Computed values

[GGA-PBE] Ge3LaMn (space group Pm-3m): mass density = 6.53 g/cm3, formation energy ΔE_cp relative to the most competing phases = 229 meV per atom, cohesive energy (E_coh) = 4.10 eV per atom, electronic density of states at the Fermi level N(E_F) = 0.76 per eV per atom
[r²SCAN with spin-orbit coupling in second variation] Co8H (space group P-3m1): magnetocrystalline anisotropy constant K (r2SCAN) = 0.05 MJ/m³, E_MCA per magnetic atom from r2SCAN = 0.003 meV, r2SCAN m_orb at the site with the largest local moment = 0.081 Bohr magnetons